Computed values

- Cu₂WTe₄ [I4̄2m], temperature: 600, bands: hse06, carriers: holes, doping: 19: AMSET without the carriers' screening of phonons (r2SCAN's bands fitted to HSE06's, with spin-orbit coupling) rate at which polar phonons scatter holes in the pure crystal at 600 K 20.5 per ps, Seebeck coefficient with 10¹⁹ holes per cm³ at 600 K by AMSET 411 μV/K
- ordered PbAs₀.₂₅P₀.₇₅ [P3̄], temperature: 600, bands: hse06, carriers: holes, doping: 19: AMSET without the carriers' screening of phonons (r2SCAN's bands fitted to HSE06's, with spin-orbit coupling) rate at which polar phonons scatter holes in the pure crystal at 600 K 32.8 per ps, Seebeck coefficient with 10¹⁹ holes per cm³ at 600 K by AMSET 465 μV/K
- MgSb₂ [I4₁22], temperature: 600, bands: hse06, carriers: holes, doping: 19: AMSET without the carriers' screening of phonons (r2SCAN's bands fitted to HSE06's, with spin-orbit coupling) rate at which polar phonons scatter holes in the pure crystal at 600 K 54.1 per ps, Seebeck coefficient with 10¹⁹ holes per cm³ at 600 K by AMSET 436 μV/K
- CdGe₆Te₇ [R3], temperature: 600, carriers: holes, doping: 19: r²SCAN rate at which polar phonons scatter holes in the pure crystal at 600 K 50.5 per ps, holes' deformation potential 2.4 eV, electronic permittivity, as AMSET was given it 34.5
- Au₂SbAsTe₂ [Cc], temperature: 600, bands: hse06, carriers: holes, doping: 19: AMSET without the carriers' screening of phonons (r2SCAN's bands fitted to HSE06's, with spin-orbit coupling) rate at which polar phonons scatter holes in the pure crystal at 600 K 13.9 per ps, Seebeck coefficient with 10¹⁹ holes per cm³ at 600 K by AMSET 404 μV/K
- RhIrS₃ [R3̄], temperature: 600, bands: hse06, carriers: holes, doping: 19: AMSET without the carriers' screening of phonons (r2SCAN's bands fitted to HSE06's, with spin-orbit coupling) rate at which polar phonons scatter holes in the pure crystal at 600 K 11.7 per ps, Seebeck coefficient with 10¹⁹ holes per cm³ at 600 K by AMSET 566 μV/K